Calculated properties

monoclinic HfO2 (P21/c), Ta on Hf's site next to Zr on Hf's site, charge 0, spin 1/2, about C1 symmetry, nucleus: Ta with 7 O at 2.01 to 2.23 Å, part of the defect and with the most spin by PBEsol on HSE06 geometries -> net spin on the atom (in its Voronoi cell) 0.541 electrons
beta-silicon carbide, Au dopant on a Si site, 3C polytype, charge +1, spin 1, about C1 symmetry, nucleus: C with 3 Si at 1.86 to 1.87 Å and 1 Au at 2.12 Å, with the most spin by r²SCAN on HSE06 geometries (remark: the ground state is unsure) -> net spin on the atom (in its Voronoi cell) 0.374 electrons